{"formula": "α-alumina", "sg": "R-3c, #167", "case": "C-on-Al substitution, charge +2, spin 1/2, about C1 symmetry, nucleus: Al with 6 O at 1.86 to 2.02 Å, 2.02 Å from the atom with the most spin", "xc": "r²SCAN on HSE06 geometries", "remark": "the isotropic part lacks core polarization", "isotropic ²⁷Al HFCC [MHz]": -10.8, "axial part b of the aluminum-27 hyperfine interaction (A∥ = A_iso + 2b) [MHz]": 0.68}
{"formula": "wurtzite aluminum nitride", "case": "H–O complex (Hᵢ–O_N), charge +1, spin 1/2, about Cs symmetry, nucleus: Al with 4 N at 1.88 to 1.90 Å, 4.01 Å from the atom with the most spin", "xc": "HSE", "remark": "this charge is never the stable one; the isotropic part lacks core polarization", "isotropic ²⁷Al HFCC [MHz]": 20.6, "axial part b of the aluminum-27 hyperfine interaction (A∥ = A_iso + 2b) [MHz]": 2.16}